First-principles data

With DFT (PBEsol), we obtain for tetragonal NpAu2Si2 (space group I4/mmm) a computed VBM–CBM gap of 0.0 eV.
Calculations on RbHg2GaTe4 (space group I222) with GW (G₀W₀@PBEsol) yield a computed VBM–CBM gap of 1.9 eV.
With rev-vdW-DF2, we obtain for trigonal CaAt2 (space group P-3m1) ((0001) biaxial strain, ε = +2%) a computed VBM–CBM gap of 2.7 eV.
Calculations on rhombohedral In3Al4P4As3 (space group R3m) (under 4.5 GPa) with hybrid DFT (HSE06) yield a computed VBM–CBM gap of 1.2 eV.
Calculations on trigonal GaBP2 (space group P3m1) with TM (remark: doubtful: the gap is so narrow that the bands may be crossed or inverted) yield a computed VBM–CBM gap of 0.1 eV.
Calculations on monoclinic C7H3F2P (space group P2_1/m) with r²SCAN+D4 yield a computed VBM–CBM gap of 2.8 eV.
Calculations on trigonal Ta2Ti2Cu3 (space group P3m1) with hybrid DFT (HSE06) yield a computed VBM–CBM gap of 0.0 eV.
With hybrid DFT (HSE06), we obtain for rhombohedral La2FeTe (space group R-3m) (with the lattice vectors of La2GaTe) a computed VBM–CBM gap of 0.0 eV.
Calculations on monoclinic Ta2TiO6 (space group C2/m) (ordered, space group C2/m, 33% unlike pairs) with PBEsol+DMFT yield a computed VBM–CBM gap of 0.0 eV.
With HSE12s, we obtain for monoclinic Hf2Zr2Se7Te (space group Cm) a computed VBM–CBM gap of 0.3 eV.
Calculations on triclinic C16H8F6O6S2 (space group P-1) (under 1 GPa) with HSE06+D3 yield a computed VBM–CBM gap of 2.6 eV.
Calculations on cubic Rb2AuRhF6 (space group Fm-3m) with hybrid DFT (HSE06) yield a computed VBM–CBM gap of 2.8 eV.
Calculations on Mg2Hg3Te5 (space group I-4m2) with CAM-B3LYP (remark: doubtful: the k-mesh, or the interpolation on it, may be too coarse) yield a computed VBM–CBM gap of 4.1 eV.
Calculations on tetragonal V5S4 (space group I4/m) with MS-B86bl yield a computed VBM–CBM gap of 0.0 eV.
With PBEsol+D3(BJ), we obtain for tetragonal KNaTl2Cl8 (space group I-4) (uniaxial strain ε = -3% along [100]) a computed VBM–CBM gap of 2.1 eV.
With hybrid DFT (HSE06), we obtain for trigonal Cr2MoSe4Te2 (space group P3m1) (under 4.5 GPa) (remark: not the ground state; doubtful) a computed VBM–CBM gap of 0.0 eV.
Calculations on hexagonal W2MoCrN4 (space group P-6m2) with BEEF-vdW yield a computed VBM–CBM gap of 0.0 eV.
With DFT (r2SCAN), we obtain for monoclinic VFePdNi (space group P2/m) (with the lattice vectors of MnFePdNi) a computed VBM–CBM gap of 0.0 eV.
Calculations on BaSrCo4O8 (space group P-3) (+3% uniaxial strain along [0001], other dimensions held) with BLYP yield a computed VBM–CBM gap of 0.0 eV.
With optB86b-vdW, we obtain for tetragonal CaPdSi2Ge (space group I4mm) a computed VBM–CBM gap of 0.0 eV.
Calculations on cubic MgHfNi4 (space group F-43m) with optB86b-vdW yield a computed VBM–CBM gap of 0.0 eV.
Calculations on monoclinic ScBr2I (space group C2/m) ((001) biaxial strain, ε = -2.4%) with HSE06+D3 yield a computed VBM–CBM gap of 3.5 eV.
With hybrid DFT (HSE06), we obtain for MgLi2SnS4 (space group P-42m) a computed VBM–CBM gap of 3.0 eV.
Calculations on monoclinic Sr2GeTe4 (space group P2_1/m) (with the lattice vectors of Ba2GeTe4) with hybrid DFT (HSE06) yield a computed VBM–CBM gap of 1.0 eV.